Computed values

According to B1WC, chalcopyrite GaCuS₂ [I-42d] (-3.6% equibiaxial strain in (110), other strain components zero) has a computed minimum direct energy gap of 2.370 eV. Experimentally, unstrained GaCuS2 (chalcopyrite, I-42d) has a band gap of 2.43 eV (300 K).
According to DD-PBE0, C₄H₂N₁₀O₇ [Pc] (external pressure of 6 GPa) has a computed minimum direct energy gap of 4.049 eV.